First-principles data

Within AM05, a neutral copper antisite on the arsenic site in In$_{3}$CuAs$_{2}$Se$_{2}$ in P$\bar{4}$m2, No. 115 (relative to the pure elements, supercell of 32 atoms) (remark: doubtful: it includes the strain energy of another functional's geometry) is found to have an energy of formation of 2.83 eV. A neutral O vacancy (site 3 of 3) in Gd2Si2O7 in C2/m (33-atom cell, from the pure elements) was studied in HSE (remark: doubtful: it includes the strain energy of another functional's geometry), where its energy of formation equals 6.20 eV. Within PET-OMat-S (machine-learned potential), a neutral Al-on-Mn antisite in LaMn2Al2C in P4/mmm (24-atom cell, from the pure elements) is found to have an energy of formation of 1.14 eV. A neutral gallium antisite on the arsenic site in Ga$_{4}$N$_{2}$AsSb in P$\bar{4}$m2, No. 115 (relative to the pure elements, supercell of 32 atoms) was studied in rMS-RPBEl (remark: doubtful: it includes the strain energy of another functional's geometry), where its energy of formation equals 1.28 eV. A neutral Nb vacancy (site 2 of 3) in Nb10Ge7 in P-31m (34-atom cell, Ge-rich) was studied in DFT-LDA (remark: doubtful: it includes the strain energy of another functional's geometry), where its energy of formation equals 1.26 eV. A neutral aluminum monovacancy in ordered In$_{0.6}$Al$_{0.4}$Sb in Cm, No. 8 (relative to the pure elements, supercell of 30 atoms) was studied in SevenNet-0 (machine-learned potential), where its energy of formation equals 1.18 eV. A neutral Rh vacancy (next to 1 Co and 6 La) in La6Rh2CoPt in R3 (30-atom cell, from the pure elements) was studied in HSE (remark: doubtful: it includes the strain energy of another functional's geometry), where its energy of formation equals 1.75 eV. A neutral S vacancy (site 1 of 4) in SnPtS4 in P-3m1 (36-atom cell, from the pure elements) was studied in PET-OMat-S+D3(BJ) (machine-learned potential), where its energy of formation equals 1.82 eV.